DFT results

orthorhombic Ca4NiAg3 [Pmm2] by PET-OMat-S (machine-learned potential) (remark: without LO-TO splitting) => ω_max(Γ) 193 cm^-1
In2Al2SbAs3 [Cmmm] by PET-MAD-S 1.6 (machine-learned potential) => modulus of rigidity (Hill average) 32.74 GPa, polycrystalline Young's modulus (Hill) 85.12 GPa, Poisson's ratio (Voigt–Reuss–Hill average) 0.300, longitudinal wave velocity of the polycrystalline aggregate 4.387 km s⁻¹, polycrystalline shear wave velocity 2.345 km s⁻¹, Debye temperature (elastic) 278.4 K
cubic YGa3 [Pm-3m] by PET-MAD-S 1.6 (machine-learned potential) => frequency of the lowest Γ-point optical mode (negative values denote imaginary frequencies) 58.45 cm^-1
hexagonal CaLiAs [P-6m2] by PET-OMAD-S (machine-learned potential) => modulus of rigidity (Hill average) 30.62 GPa, polycrystalline Young's modulus (Hill) 74.70 GPa, elastic constant C11 108.1 GPa, elastic constant C12 29.64 GPa, elastic constant C13 9.19 GPa, elastic constant C33 92.08 GPa
fergusonite lutetium orthotantalate [C2/c] by r²SCAN => calculated E_gap 4.55 eV
h-boron nitride [P6_3/mmc], (0001) biaxial strain, ε = -1.5% by GFN1-xTB (tight binding) => calculated E_gap 3.49 eV; vs measured: unstrained BN (hexagonal, P63/mmc): band gap = 6.4 eV (approximate)
hexagonal Zr2FeIn3 [P6_3/mmc] by GGA-PBEsol (remark: not the ground state) => mass density 8.260 g/cm^3, avg. NN distance rNN 2.834 Å, a 5.617 Å, c-axis lattice parameter 8.575 Å, ⟨d⟩ from the In site to its 12 NNs 2.985 Å
orthorhombic Co5Al2In [Cmmm] by GGA-PBEsol => cell volume per atom 12.0 Å3/atom
orthorhombic InB6N4P3 [Imm2] by PET-OMat-S (machine-learned potential) => cell volume per atom 9.5 Å3/atom
rhombohedral COSe [R3m], (10-10) biaxial strain, ε = +1.5% by rVV10 (remark: without LO-TO splitting) => ω_max(Γ) 1913 cm^-1
monoclinic Cu2ZnGeS2Te2 [C2], (001) biaxial strain, ε = -1.2% by HSEsol+SOC => calculated minimum direct band gap 0.957 eV
tetragonal Mg5PrY2 [I4/mmm], at p = 4.5 GPa by GGA-PBEsol => a 5.090 Å, c-axis lattice parameter 14.46 Å, mass density 3.903 g/cm^3, avg. NN distance rNN 3.077 Å, min. Pr–1NN distance 3.088 Å, largest Pr–ligand distance in the first coordination shell 3.088 Å
tetragonal SRO327, (110) biaxial strain, ε = -2% by GGA-PBEsol => magnetization M 0.31 μB/atom
hexagonal Sn2N2Se [P6_3/mmc] by GGA-PBEsol => frequency of the lowest Γ-point optical mode (negative values denote imaginary frequencies) -40.61 cm^-1
tetragonal Ga2TeSe4 [I4/m], under uniaxial strain of +2% in the [001] direction, other dimensions fixed by GGA-PBEsol => average electron effective mass 0.19 m_0
orthorhombic Zr2CoPd3Ge3 [Amm2] by SevenNet-l3i5 (machine-learned potential) (remark: doubtful: it relaxed to a cell whose proportions differ from the given one's by over 8%) => frequency of the lowest Γ-point optical mode (negative values denote imaginary frequencies) 60.39 cm^-1
tetragonal NbCrPt6 [P4/mmm] by SevenNet-l3i5 (machine-learned potential) => modulus of rigidity (Hill average) 59.38 GPa, polycrystalline Young's modulus (Hill) 162.9 GPa, elastic constant C11 269.7 GPa, elastic constant C12 189.5 GPa, elastic constant C13 179.3 GPa, elastic constant C33 274.0 GPa
monoclinic ordered Sn0.5Ge0.5C2 [Cm] by AM05 => density of states within about 0.2 eV of the Fermi energy 0.177 states/eV per atom
trigonal Ba2PbS3 [P-3m1] by HSE06 => cell volume per atom 30.7 Å3/atom
orthorhombic C6H2Br2N2O [P2_12_12_1] by HSE12s => average electron effective mass 3.44 m_0
orthorhombic ordered PbGe0.4Sn0.6 [Imm2], (010) biaxial strain, ε = +2% by GGA-PBEsol => cell volume per atom 36.0 Å3/atom
Sr4Au3Sb [I4/mmm], -1% biaxial strain in the (001) plane by r²SCAN => a 5.445 Å, c-axis lattice parameter 15.55 Å, mass density 7.659 g/cm^3, avg. NN distance rNN 3.300 Å, min. Sb–1NN distance 3.367 Å, largest Sb–ligand distance in the first coordination shell 3.367 Å
monoclinic ordered Sc0.25Ga0.5Al0.25N [Pm] by LDA (remark: doubtful) => directionally averaged hole effective mass (harmonic mean) 0.644 m_0
hexagonal MgZnGa [P6_3/mmc] by GGA-PBEsol => cell volume per atom 17.3 Å3/atom
C6H8B2Te4 [P-1] by HSE06+D3 => calculated E_gap 2.39 eV
KH3Cu2S2O10 [C2/m] by revTPSS (remark: doubtful: it includes the strain energy of another functional's geometry) => heat of formation -1.12 eV/atom
rhombohedral AcCd2BiO6 [R3], (0001) biaxial strain, ε = -2.4% by GGA-PBEsol => cell volume per atom 14.9 Å3/atom
SrMg2Ta2O8 [R3m] by GGA-PBEsol (remark: doubtful) => directionally averaged hole effective mass (harmonic mean) 2.168 m_0
monoclinic ZrSi6C3Ge4 [Cm] by SevenNet-0 (machine-learned potential) (remark: doubtful: it relaxed to a cell whose proportions differ from the given one's by over 8%) => bulk modulus K 110 GPa
trigonal MgHfF6 [P-31c] by r²SCAN => cell volume per atom 13.1 Å3/atom
rhombohedral CuMg3O4 [R-3m], using the CdMg3O4 cell parameters by PBEsol+DMFT => largest screened d-shell local moment in the paramagnetic phase 0.938 μ_B, maximum instantaneous local moment of a d shell 0.969 μ_B
HfZr3Si8 [Cm], Imm2 order by BEEF-vdW (remark: doubtful: it includes the strain energy of another functional's geometry) => total-energy difference E − E(ordered Cm) -0.040 meV atom⁻¹